{"formula": "the reaction CH3CH* + O* → CH3C* + OH* on Ru(10-15)", "xc": "RPBE//rev-vdW-DF2", "barrier height from the separately adsorbed reactants [eV]": 1.64}